Relaxed structures from a DFT study of a Ga dangling bond (backed by two As and one O) near the interface of Al2O3 on cation-terminated In0.5Ga0.5As(001)

They can include metastable forms and reference structures, such as a clean host or a free molecule. Learned potentials proposed many of the starting structures, and made any amorphous part.

A reaction's end (Al58As48Ga28H4In28O99), relaxed in r2SCAN:
265
Lattice="11.849 0 0 0 11.7451 0 0.4268 0.5867 31.418" pbc="T T T"
In 6.56 5.626 0.036
In 0.478 0.12 0.071
Ga 9.121 3.135 0.111
O 7.891 10.597 0.133
Ga 2.682 3.319 0.249
In 11.456 6.602 0.281
In 6.151 0.07 0.454
Ga 2.929 9.186 0.875
Ga 8.994 9.281 0.851
As 4.396 4.759 1.512
As 7.66 1.823 1.658
As 10.27 4.721 1.668
As 7.547 7.482 1.747
As 1.69 1.683 1.83
As 1.563 7.483 1.834
As 10.558 10.796 1.884
As 4.44 10.653 2.014
In 0.059 3.23 3.126
In 5.93 3.281 3.071
Ga 9.029 0.381 3.223
Ga 3.117 6.097 3.189
Ga 8.893 6.091 3.244
In 6.01 8.976 3.283
In 0.089 9.13 3.312
Ga 3.014 0.366 3.396
As 1.696 4.655 4.628
As 7.641 10.56 4.618
As 4.464 1.822 4.712
As 10.31 1.859 4.712
As 7.521 4.65 4.682
As 4.338 7.612 4.728
As 10.298 7.596 4.666
As 1.687 10.567 4.785
In 6.035 0.264 6.119
In 0.095 6.149 6.099
Ga 8.959 9.097 6.123
In 11.888 0.328 6.157
Ga 3.04 3.239 6.151
Ga 8.916 3.252 6.172
In 5.977 6.153 6.165
Ga 3.023 9.1 6.219
As 1.665 1.782 7.615
As 7.578 1.757 7.624
As 4.377 4.695 7.634
As 10.31 4.725 7.592
As 1.637 7.622 7.628
As 7.577 7.655 7.601
As 4.408 10.586 7.617
As 10.298 10.571 7.603
Ga 3.024 0.302 9.07
Ga 8.944 0.293 9.074
In 5.977 3.225 9.096
In 11.892 3.248 9.066
Ga 3.006 6.159 9.073
Ga 8.955 6.194 9.057
In 5.971 9.102 9.087
In 11.874 9.096 9.081
As 10.303 1.775 10.531
As 1.623 4.728 10.538
As 7.589 4.731 10.523
As 4.37 7.608 10.531
As 1.63 10.581 10.515
As 7.567 10.58 10.532
As 4.372 1.763 10.559
As 10.298 7.625 10.574
Ga 2.966 9.068 11.943
In 6.011 0.321 12.02
In 11.9 0.313 12.002
Ga 2.975 3.248 11.973
Ga 8.955 3.273 11.986
In 5.989 6.174 12.018
Ga 8.894 9.097 11.994
In 11.911 6.174 12.069
As 4.348 10.529 13.343
As 4.347 4.699 13.433
As 10.235 10.605 13.409
As 1.614 1.821 13.466
As 7.589 1.855 13.464
As 10.321 4.679 13.526
As 7.554 7.647 13.511
As 1.625 7.696 13.528
Ga 3.02 12.013 14.753
Ga 8.944 0.353 14.89
In 5.874 3.211 14.933
Ga 3.025 6.168 14.912
In 11.711 9.107 14.931
In 5.909 9.159 14.907
Ga 8.99 6.201 14.966
In 11.888 3.226 15.072
As 1.568 10.667 16.2
As 4.473 1.469 16.315
As 7.409 10.797 16.289
As 7.568 4.595 16.381
As 1.792 4.665 16.424
As 4.432 7.581 16.408
As 10.391 1.577 16.54
As 10.345 7.576 16.511
Ga 8.73 9.142 17.447
Ga 2.748 8.973 17.484
Ga 3.081 2.904 17.634
Ga 8.636 2.746 17.765
In 6.385 6.445 17.782
In 0.52 0.43 18.075
In 0.394 5.981 18.178
O 1.441 7.817 18.199
In 6.025 12.078 18.269
O 7.368 8.162 18.352
O 1.647 2.135 18.62
H 10.601 5.636 18.711
O 7.817 1.474 18.895
O 4.359 3.306 18.963
H 9.805 4.696 18.988
O 9.086 3.995 19.135
O 2.703 9.933 19.11
O 8.736 10.15 19.13
O 3.51 6.049 19.537
O 4.313 0.652 19.61
O 5.685 10.196 19.647
Al 1.21 8.632 19.729
Al 7.208 9.284 19.729
Al 4.663 4.816 19.785
O 6.171 5.79 19.796
O 11.418 9.295 19.846
O 0.936 4.664 19.867
O 11.7 11.728 19.971
Al 1.245 2.975 20.123
H 8.948 3.718 20.125
Al 10.193 10.639 20.115
Al 3.974 10.712 20.113
Al 4.415 2.203 20.581
Al 8.057 1.44 20.729
O 12.064 7.138 20.665
O 11.544 2.505 20.833
O 6.343 2.205 20.892
Al 3.253 6.821 21.029
O 2.435 8.327 21
O 9.629 0.506 21.092
O 2.691 2.898 21.144
O 7.264 8.213 21.18
Al 0.628 5.591 21.298
O 8.709 3.108 21.422
O 4.83 4.022 21.388
Al 6.299 6.701 21.355
Al 11.026 8.417 21.431
O 9.608 9.649 21.507
Al 11.493 0.824 21.61
O 3.237 10.64 21.816
Al 6.64 3.699 21.925
O 7.402 11.895 21.897
Al 10.431 3.306 21.985
O 4.686 6.937 22.033
O 2.29 5.686 22.068
O 4.388 1.196 22.187
O 11.058 4.962 22.2
O 1.302 0.925 22.402
O 7.02 5.416 22.353
Al 3.153 4.065 22.48
O 9.921 7.423 22.476
Al 8.505 8.583 22.519
O 0.414 9.131 22.541
Al 2.24 9.264 22.494
Al 6.061 1.05 22.619
Al 9.055 11.445 22.782
Al 2.939 12.125 22.823
O 10.925 11.473 23.047
O 11.09 2.362 23.299
O 6.613 2.671 23.346
Al 10.357 6.05 23.477
O 1.66 3.755 23.616
O 4.253 4.733 23.718
O 2.955 8.113 23.671
O 8.566 9.968 23.717
Al 1.104 2.062 23.811
Al 3.852 6.546 23.807
O 7.63 7.673 23.836
O 8.906 1.155 23.922
Al 11.896 10.283 23.858
Al 7.383 5.959 24.031
O 1.874 10.357 24.115
O 9.047 5.157 24.224
O 2.863 1.325 24.355
O 11.82 6.377 24.436
O 6.245 12.184 24.375
Al 7.411 1.754 24.599
Al 1.236 5.105 24.745
O 5.296 6.774 24.795
Al 10.372 1.654 24.901
Al 8.201 8.925 25.123
Al 2.466 8.992 25.13
O 12.151 1.407 25.239
O 11.074 9.563 25.242
Al 5.11 4.715 25.278
O 6.883 4.789 25.251
O 2.69 5.92 25.267
O 6.383 9.525 25.412
O 9.514 7.557 25.554
Al 8.607 4.125 25.715
Al 11.458 7.779 25.714
O 10.293 3.335 25.794
Al 3.751 1.492 25.888
Al 5.429 8.141 25.927
Al 6.121 11.214 25.858
O 4.689 3.056 25.982
O 7.887 2.506 26.065
O 1.296 8.312 26.229
O 1.078 4.297 26.322
O 3.775 8.76 26.265
O 9.788 12.227 26.272
O 4.619 11.817 26.531
O 8.628 9.684 26.714
Al 10.323 10.495 26.711
Al 0.792 1.034 26.856
Al 2.669 5.1 27.036
O 4.582 5.37 26.951
O 2.444 1.498 27.124
Al 11.464 3.652 27.103
Al 9.424 6.646 27.063
O 11.188 6.569 27.054
O 6.611 7.464 27.11
O 12.14 11.164 27.083
O 6.988 12.04 27.209
O 8.786 5.028 27.259
Al 8.503 1.261 27.37
Al 2.641 8.091 27.629
Al 4.907 3.664 27.754
O 11.593 2.055 27.878
O 1.959 6.445 27.997
Al 7.663 8.822 28.054
O 3.149 3.806 28.225
Al 5.642 6.331 28.168
O 10.854 9.44 28.222
Al 5.452 12.102 28.355
O 4.957 2.088 28.478
O 8.853 2.652 28.543
O 6.323 4.608 28.494
Al 12.147 6.199 28.457
O 8.902 7.449 28.477
O 4.201 7.556 28.45
O 6.092 9.706 28.459
Al 0.391 10.407 28.643
Al 8.067 4.211 28.729
O 11.78 4.489 28.694
O 1.988 9.516 28.715
Al 3.121 1.954 28.766
O 9.267 12.033 28.819
O 3.745 11.897 29.142
Al 10.581 1.408 29.233
Al 10.024 8.463 29.473
Al 5.228 8.569 29.46
O 8.468 9.488 29.536
O 11.465 7.176 29.687
O 11.769 11.767 29.734
O 6.229 7.12 29.77
Al 3.055 10.476 29.776
Al 8.098 11.148 29.791
O 6.548 12.026 29.831
O 1.751 2.128 29.919
Al 0.666 3.531 30.028
O 8.367 4.747 30.441
O 10.919 2.673 30.578
O 4.211 9.392 30.608
H 4.149 3.247 30.704
O 1.511 4.656 31.069
O 10.485 8.808 31.192
O 2.161 10.79 31.256

A reaction's end (Al58As48Ga28H4In28O99), relaxed in HSE06:
265
Lattice="11.849 0 0 0 11.7451 0 0.4268 0.5867 31.418" pbc="T T T"
In 6.508 5.645 0.028
In 0.505 0.101 0.085
Ga 9.081 3.131 0.073
O 7.875 10.586 0.129
Ga 2.67 3.306 0.24
In 11.413 6.611 0.273
In 6.144 0.05 0.466
Ga 2.931 9.159 0.85
Ga 8.97 9.269 0.847
As 4.403 4.728 1.526
As 7.657 1.805 1.658
As 10.266 4.699 1.651
As 1.699 1.669 1.839
As 1.551 7.465 1.823
As 7.539 7.459 1.76
As 10.565 10.765 1.881
As 4.446 10.614 2.017
In 0.06 3.219 3.123
In 5.947 3.262 3.085
Ga 9.042 0.362 3.222
Ga 3.116 6.079 3.187
Ga 8.905 6.065 3.246
In 6.019 8.956 3.302
In 0.101 9.11 3.321
Ga 3.031 0.34 3.403
As 1.704 4.63 4.635
As 7.658 10.536 4.63
As 4.491 1.792 4.724
As 10.336 1.83 4.716
As 7.541 4.622 4.699
As 4.357 7.579 4.738
As 10.324 7.564 4.678
As 1.703 10.54 4.797
In 6.063 0.24 6.139
In 0.12 6.121 6.123
Ga 8.984 9.068 6.136
In 11.913 0.305 6.169
Ga 3.062 3.213 6.161
Ga 8.947 3.219 6.189
In 6 6.128 6.177
Ga 3.051 9.072 6.234
As 1.693 1.749 7.632
As 4.414 4.664 7.648
As 10.355 4.677 7.619
As 7.605 7.621 7.62
As 4.451 10.548 7.641
As 10.338 10.538 7.618
As 7.614 1.719 7.651
As 1.673 7.59 7.652
Ga 8.987 0.25 9.105
Ga 3.062 0.271 9.088
In 6.016 3.196 9.112
In 11.937 3.205 9.107
Ga 3.056 6.13 9.103
Ga 8.993 6.152 9.072
In 6.017 9.07 9.121
In 11.919 9.072 9.1
As 7.625 4.696 10.549
As 1.673 10.549 10.545
As 4.423 1.728 10.575
As 10.36 1.715 10.576
As 1.675 4.694 10.57
As 4.435 7.569 10.578
As 10.357 7.577 10.579
As 7.624 10.528 10.579
In 6.056 0.287 12.036
Ga 3.046 3.221 12.004
Ga 8.999 3.23 12.003
Ga 3.019 9.041 11.976
Ga 8.971 9.025 12.029
In 11.952 0.254 12.068
In 6.058 6.138 12.081
In 11.964 6.146 12.092
As 4.418 10.49 13.376
As 1.669 1.809 13.489
As 7.634 1.812 13.482
As 10.38 4.638 13.537
As 4.425 4.655 13.497
As 10.334 10.477 13.478
As 1.687 7.647 13.561
As 7.657 7.581 13.586
Ga 3.089 12.006 14.758
In 5.983 9.105 14.931
Ga 8.993 12.015 14.857
In 5.978 3.189 15.006
Ga 3.085 6.133 14.962
In 11.948 3.22 15.096
Ga 9.053 6.07 15.057
In 11.825 9.007 15.057
As 1.641 10.681 16.226
As 4.502 1.486 16.342
As 7.46 10.772 16.293
As 10.403 1.538 16.45
As 4.56 7.504 16.443
As 7.691 4.509 16.509
As 1.757 4.723 16.494
As 10.402 7.462 16.668
Ga 2.938 9.017 17.424
Ga 8.764 9.128 17.492
Ga 3.063 2.929 17.634
Ga 8.881 2.726 17.942
In 6.578 6.399 17.867
In 0.452 0.485 18.006
O 1.536 8.004 18.166
In 6.076 0.391 18.272
In 0.474 6.21 18.31
O 7.334 8.233 18.35
O 1.612 2.14 18.587
O 7.837 1.475 18.923
O 4.327 3.352 18.95
H 9.714 3.53 18.994
O 2.849 10.016 19.092
O 8.773 10.165 19.122
H 9.199 5.014 19.439
O 3.325 6.023 19.541
O 9.035 5.967 19.489
O 4.341 0.721 19.602
Al 1.385 8.993 19.595
Al 7.229 9.322 19.747
O 5.749 10.294 19.68
O 0.702 4.638 19.768
Al 4.549 4.858 19.796
O 6.023 5.857 19.802
O 11.544 9.362 19.856
O 11.662 11.787 19.926
Al 1.161 2.976 20.073
Al 10.214 10.65 20.124
Al 4.057 10.81 20.149
H 9.296 6.216 20.381
O 11.839 6.986 20.493
Al 4.393 2.267 20.574
Al 8.034 1.492 20.744
O 11.491 2.51 20.842
O 6.299 2.23 20.894
Al 3.102 6.828 21.02
O 2.296 8.347 20.965
O 9.599 0.502 21.11
O 2.611 2.954 21.089
O 7.212 8.227 21.181
Al 0.483 5.526 21.258
Al 11.051 8.367 21.345
O 4.766 4.036 21.381
Al 6.208 6.73 21.358
O 9.626 9.548 21.41
O 8.601 3.117 21.484
Al 11.457 0.844 21.611
O 3.216 10.646 21.804
Al 6.719 3.709 21.905
O 7.376 11.956 21.924
Al 10.323 3.285 21.963
O 2.136 5.673 22.016
O 4.566 6.94 21.993
O 4.335 1.222 22.173
O 10.967 4.924 22.227
O 1.272 0.94 22.388
Al 3.089 4.094 22.442
O 6.951 5.457 22.352
O 9.899 7.377 22.422
Al 8.515 8.569 22.48
O 0.367 9.056 22.545
Al 2.186 9.273 22.479
Al 6.015 1.11 22.608
Al 9.016 11.508 22.797
Al 2.901 12.136 22.815
O 10.901 11.449 23.006
O 11.035 2.349 23.281
O 6.56 2.709 23.351
Al 10.294 6.048 23.494
O 1.63 3.756 23.614
O 2.913 8.117 23.634
O 4.181 4.767 23.701
O 8.58 9.975 23.652
Al 1.053 2.073 23.791
Al 3.833 6.574 23.807
O 7.633 7.703 23.823
Al 11.837 10.242 23.819
O 8.881 1.167 23.952
Al 7.287 6.006 24.044
O 1.818 10.342 24.071
O 8.967 5.194 24.245
O 6.206 0.477 24.377
O 2.822 1.297 24.36
O 11.772 6.374 24.434
Al 7.375 1.784 24.585
Al 1.206 5.122 24.723
O 5.311 6.831 24.728
Al 10.332 1.703 24.924
Al 2.426 8.988 25.094
Al 8.202 8.958 25.084
O 12.113 1.464 25.241
Al 5.057 4.661 25.245
O 6.814 4.799 25.243
O 2.65 5.957 25.247
O 11.049 9.575 25.238
O 6.382 9.566 25.393
O 9.503 7.58 25.54
Al 8.551 4.16 25.72
Al 11.427 7.785 25.703
O 10.258 3.38 25.806
Al 3.718 1.477 25.884
Al 5.422 8.179 25.89
Al 6.114 11.248 25.862
O 7.864 2.531 26.042
O 4.641 3.044 25.97
O 1.268 8.326 26.211
O 3.751 8.768 26.212
O 9.773 0.52 26.295
O 1.053 4.324 26.308
O 4.611 11.832 26.543
O 8.62 9.715 26.678
Al 10.31 10.524 26.696
Al 0.767 1.061 26.841
O 4.542 5.376 26.897
Al 2.636 5.121 27.014
Al 9.393 6.673 27.048
O 2.42 1.497 27.124
Al 11.448 3.677 27.1
O 11.156 6.584 27.051
O 6.587 7.489 27.08
O 12.121 11.191 27.064
O 6.979 12.07 27.219
O 8.718 5.077 27.254
Al 8.481 1.317 27.384
Al 2.626 8.106 27.591
Al 4.863 3.684 27.736
O 11.58 2.078 27.879
O 1.939 6.468 27.978
Al 7.651 8.862 28.022
Al 5.608 6.353 28.123
O 3.114 3.825 28.204
O 10.846 9.468 28.205
Al 12.128 6.22 28.445
O 4.185 7.575 28.403
O 6.08 9.719 28.437
Al 5.441 12.137 28.358
O 4.928 2.116 28.474
O 8.727 2.706 28.524
O 6.256 4.646 28.479
O 8.88 7.49 28.456
Al 0.399 10.412 28.606
Al 7.994 4.257 28.722
O 11.774 4.508 28.689
O 1.993 9.537 28.679
Al 3.1 1.967 28.758
O 9.267 12.102 28.852
O 3.739 11.916 29.142
Al 10.65 1.369 29.25
Al 10.007 8.493 29.449
Al 5.216 8.576 29.421
O 8.467 9.538 29.492
O 11.461 7.203 29.676
O 11.806 11.753 29.73
O 6.193 7.124 29.751
Al 3.055 10.486 29.756
Al 8.092 11.187 29.785
O 6.533 12.044 29.84
O 1.733 2.131 29.916
Al 0.652 3.537 30.021
O 8.31 4.77 30.443
O 10.898 2.677 30.553
O 4.201 9.386 30.576
H 4.139 3.245 30.685
O 1.5 4.639 31.075
O 10.441 8.796 31.179
O 2.172 10.782 31.244

A reaction's end (Al58As48Ga28H4In28O99), relaxed in HSE06:
265
Lattice="11.849 0 0 0 11.7451 0 0.4268 0.5867 31.418" pbc="T T T"
In 6.515 5.635 0.032
In 0.5 0.104 0.076
Ga 9.09 3.13 0.082
O 7.872 10.583 0.127
Ga 2.67 3.304 0.242
In 11.421 6.607 0.277
In 6.146 0.05 0.463
Ga 2.929 9.165 0.849
Ga 8.97 9.268 0.843
As 4.399 4.73 1.528
As 7.654 1.806 1.66
As 10.265 4.703 1.659
As 1.691 1.67 1.838
As 1.549 7.471 1.826
As 7.535 7.461 1.759
As 10.559 10.769 1.879
As 4.442 10.622 2.016
In 0.055 3.219 3.126
In 5.94 3.262 3.086
Ga 9.034 0.363 3.222
Ga 3.111 6.083 3.187
Ga 8.898 6.069 3.248
In 6.012 8.959 3.298
In 0.092 9.114 3.319
Ga 3.022 0.344 3.401
As 1.694 4.637 4.636
As 7.646 10.541 4.63
As 4.478 1.798 4.725
As 10.324 1.836 4.717
As 7.529 4.628 4.699
As 4.347 7.588 4.737
As 10.313 7.571 4.68
As 1.691 10.546 4.797
In 6.049 0.245 6.138
In 0.106 6.126 6.122
Ga 8.97 9.074 6.137
In 11.899 0.31 6.167
Ga 3.048 3.219 6.162
Ga 8.932 3.226 6.188
In 5.985 6.134 6.175
Ga 3.037 9.078 6.232
As 7.596 1.729 7.65
As 1.674 1.757 7.632
As 4.395 4.675 7.649
As 10.335 4.687 7.62
As 1.654 7.599 7.65
As 7.586 7.629 7.62
As 10.32 10.548 7.618
As 4.433 10.557 7.64
Ga 3.042 0.278 9.087
Ga 8.968 0.261 9.104
In 5.999 3.209 9.108
In 11.913 3.21 9.104
Ga 3.031 6.138 9.102
Ga 8.97 6.162 9.074
In 5.997 9.079 9.118
In 11.899 9.08 9.098
As 1.647 10.56 10.546
As 4.399 1.744 10.566
As 10.338 1.724 10.581
As 1.64 4.707 10.567
As 7.605 4.704 10.554
As 4.409 7.58 10.574
As 10.328 7.596 10.579
As 7.598 10.543 10.576
In 6.034 0.308 12.029
Ga 3.01 3.229 11.989
Ga 8.978 3.237 12.011
Ga 2.991 9.049 11.972
Ga 8.944 9.048 12.03
In 11.927 0.261 12.075
In 6.032 6.152 12.075
In 11.921 6.154 12.09
As 4.383 10.518 13.361
As 1.643 1.821 13.488
As 7.61 1.819 13.49
As 4.386 4.665 13.472
As 10.301 10.495 13.495
As 10.345 4.652 13.552
As 7.631 7.6 13.579
As 1.644 7.658 13.555
Ga 3.059 0.275 14.766
Ga 8.974 0.297 14.888
Ga 3.027 6.122 14.934
In 5.973 9.159 14.895
In 5.928 3.198 14.981
In 11.932 3.238 15.098
Ga 8.995 6.077 15.067
In 11.789 9.011 15.066
As 1.585 10.709 16.227
As 4.498 1.481 16.341
As 7.448 10.774 16.318
As 4.475 7.582 16.361
As 10.386 1.586 16.474
As 7.571 4.572 16.495
As 1.751 4.718 16.504
As 10.371 7.448 16.674
Ga 2.864 9.037 17.419
Ga 8.748 9.115 17.502
Ga 3.08 2.929 17.643
In 6.36 6.475 17.797
Ga 8.835 2.827 17.89
In 0.431 0.515 18.028
O 1.511 7.967 18.169
In 6.095 0.414 18.289
In 0.421 6.16 18.32
O 7.362 8.172 18.392
O 1.639 2.136 18.597
O 7.87 1.54 18.918
O 9.836 3.985 18.883
O 4.355 3.338 18.957
O 2.824 9.999 19.094
O 8.767 10.157 19.128
H 9.267 4.579 19.376
O 3.451 6.044 19.522
O 4.356 0.705 19.599
Al 1.367 8.949 19.606
H 8.881 6.515 19.667
O 5.745 10.268 19.672
O 0.834 4.655 19.794
Al 4.626 4.836 19.805
O 6.121 5.825 19.794
Al 7.231 9.309 19.763
O 11.528 9.34 19.856
O 11.676 11.765 19.937
Al 1.204 2.976 20.085
Al 10.218 10.641 20.131
Al 4.054 10.789 20.139
H 9.249 6.324 20.287
O 11.832 6.97 20.491
Al 4.414 2.246 20.587
Al 8.061 1.494 20.744
O 11.54 2.498 20.84
O 6.317 2.209 20.899
Al 3.157 6.819 21.005
O 2.309 8.316 20.961
O 9.617 0.502 21.108
O 2.654 2.931 21.107
O 7.221 8.228 21.203
Al 0.524 5.53 21.268
O 4.808 4.026 21.389
Al 6.246 6.717 21.362
Al 11.044 8.353 21.355
O 9.625 9.548 21.421
O 8.614 3.113 21.493
Al 11.475 0.84 21.619
O 3.224 10.627 21.795
Al 10.352 3.288 21.924
Al 6.746 3.691 21.915
O 7.398 11.939 21.915
O 2.187 5.675 22.012
O 4.607 6.938 21.995
O 4.359 1.189 22.175
O 11.003 4.92 22.225
O 1.292 0.923 22.393
Al 3.118 4.086 22.449
O 6.982 5.443 22.357
O 9.931 7.399 22.479
Al 8.528 8.563 22.499
O 0.383 9.052 22.532
Al 2.2 9.255 22.471
Al 6.038 1.089 22.61
Al 9.03 11.495 22.798
Al 2.917 12.114 22.821
O 10.913 11.439 23.009
O 11.049 2.339 23.259
O 6.576 2.692 23.356
Al 10.325 6.033 23.492
O 1.647 3.754 23.609
O 2.928 8.107 23.633
O 4.204 4.761 23.702
O 8.588 9.97 23.667
Al 1.072 2.068 23.784
Al 3.846 6.565 23.801
O 7.638 7.694 23.836
Al 11.853 10.232 23.815
O 8.894 1.159 23.951
Al 7.328 5.99 24.043
O 1.835 10.333 24.066
O 8.996 5.185 24.248
O 6.228 0.459 24.378
O 2.841 1.295 24.358
O 11.794 6.363 24.442
Al 7.39 1.772 24.592
Al 1.224 5.111 24.731
O 5.308 6.813 24.749
Al 10.35 1.697 24.91
Al 8.211 8.949 25.096
Al 2.44 8.98 25.093
O 12.128 1.463 25.233
O 6.838 4.797 25.247
O 11.064 9.567 25.236
Al 5.075 4.686 25.252
O 2.669 5.942 25.252
O 6.39 9.555 25.404
O 9.512 7.577 25.553
Al 8.572 4.151 25.722
Al 11.438 7.778 25.705
O 10.274 3.371 25.799
Al 3.732 1.485 25.884
Al 5.43 8.167 25.9
Al 6.124 11.239 25.865
O 7.878 2.524 26.049
O 4.653 3.055 25.972
O 1.282 8.319 26.209
O 3.762 8.768 26.215
O 9.788 0.514 26.29
O 1.068 4.316 26.314
O 4.623 11.836 26.543
O 8.631 9.712 26.687
Al 10.323 10.518 26.694
Al 0.777 1.061 26.837
O 4.558 5.379 26.915
Al 2.65 5.118 27.02
O 2.43 1.5 27.122
Al 11.457 3.674 27.099
O 11.17 6.579 27.055
Al 9.407 6.666 27.056
O 6.6 7.484 27.091
O 12.133 11.189 27.062
O 6.989 12.065 27.22
O 8.742 5.064 27.258
Al 8.496 1.304 27.379
Al 2.636 8.106 27.593
Al 4.878 3.684 27.738
O 11.59 2.077 27.877
O 1.951 6.466 27.982
Al 7.664 8.854 28.028
Al 5.622 6.349 28.134
O 3.128 3.824 28.21
O 10.858 9.465 28.207
Al 12.142 6.217 28.449
O 4.196 7.578 28.407
O 6.097 9.715 28.45
Al 5.449 12.139 28.355
O 4.938 2.116 28.476
O 8.771 2.694 28.527
O 6.279 4.637 28.482
O 8.893 7.481 28.465
Al 0.405 10.418 28.608
Al 8.017 4.244 28.723
O 11.781 4.506 28.69
O 1.999 9.539 28.68
Al 3.109 1.969 28.756
O 9.269 12.088 28.846
O 3.746 11.916 29.14
Al 10.634 1.384 29.241
Al 5.225 8.575 29.428
Al 10.021 8.489 29.452
O 8.479 9.529 29.5
O 11.474 7.2 29.68
O 11.801 11.762 29.726
O 6.197 7.119 29.761
Al 3.061 10.487 29.754
Al 8.092 11.178 29.78
O 6.538 12.046 29.839
O 1.743 2.133 29.917
Al 0.657 3.535 30.021
O 8.321 4.76 30.446
O 10.904 2.678 30.558
O 4.205 9.388 30.58
H 4.146 3.244 30.694
O 1.502 4.64 31.076
O 10.45 8.792 31.185
O 2.173 10.787 31.239
